Computed values

[DD-PBE0] self-trapped holes (a peroxide at charge +2) in amorphous Ga-Zn oxide (Ga:Zn = 1:5), relative to the perfect film, EF at the CBM (remark: a learned potential made the glass; not checked against measurements, and a related check on crystals missed): standard deviation of formation energies over sites, Fermi level at the valence band edge, charge state +2 = 0.42 eV
[HSE06 hybrid DFT] self-trapped holes (a peroxide at charge +2) in amorphous In-Ga-Zn oxide (In:Ga:Zn = 2:1:3), Fermi level at the conduction band minimum, against the perfect film (remark: a learned potential made the glass; not checked against measurements, and a related check on crystals missed): standard deviation of formation energies over sites, Fermi level at the valence band edge, charge state +2 = 0.36 eV